Computed values

Q: What does r2SCAN give for PuPdP (P6_3/mmc)?
A: The magnitude of the Pu spin magnetic moment with spin-orbit coupling is 4.73 μB.

Q: What does r2SCAN give for IrCu2Zn (I-4m2)?
A: The interband imaginary permittivity ε″ at 0.5 eV is 40, the interband imaginary permittivity ε″ at 0.75 eV is 34, the interband imaginary permittivity ε″ at 1 eV is 37, the interband imaginary permittivity ε″ at 1.25 eV is 31, the interband imaginary permittivity ε″ at 1.5 eV is 22 and the interband imaginary permittivity ε″ at 2 eV is 21.

Task: estimate the r2SCAN+rVV10 result for CrNb2Se6 (P-1).
Answer: d ln M/d ln V 0.26 and inverse volume compressibility 30.7 GPa

Q: What does r2SCAN give for MgAg3Au2 (R32)?
A: The Ag 4d partial density of states at the Fermi level per eV per Ag atom is 0.037 and the Au 5d partial density of states at the Fermi level per eV per Au atom is 0.062.

Task: estimate the r2SCAN+rVV10 result for CsAuSe2 (P4/mbm).
Answer: mean atomic volume 31.6 Å3/atom

Q: What does r2SCAN give for the 99Ru Mössbauer spectrum of YRuIn2 (Cmcm)?
A: The δIS (Ru, rel. to Ru metal) is -0.36 mm/s, the Ru quadrupole coupling constant is -0.55 mm/s, the Vzz at the Ru nucleus is -7.10 ×10²¹ V/m² and the ηQ(Ru) is 0.54.

Task: estimate the r2SCAN result for Li5ReO5 (C2/m).
Answer: average QTAIM charge of Li 0.89 e, average QTAIM charge of Re 2.54 e and average QTAIM charge of O -1.40 e

Q: What does r2SCAN give for CdSbS2Cl (Pnma)?
A: The occupied S 3p band center relative to the valence band maximum is -2.44 eV, the Cl 3p PDOS per atom integrated over occupied states is 5.7 and the occupied Cl 3p band center relative to the valence band maximum is -2.42 eV.

Q: What does HSE06 give for PbAcTaO6 (P-31c)?
A: The computed energy gap is 3.51 eV.

Q: What does r2SCAN+rVV10 give for NaCeTeS (R3m)?
A: The in-plane (ab) electron effective mass is 16 mₑ and the me* along c is 33 mₑ.

Q: What does r2SCAN+rVV10 give for BaCdBiF (P4/nmm)?
A: The incompressibility is 43 GPa.

Q: What does r2SCAN+U give for BaTb2NiO5 (Immm)?
A: The μ_net without 4f moments is 0.00 μB per formula unit.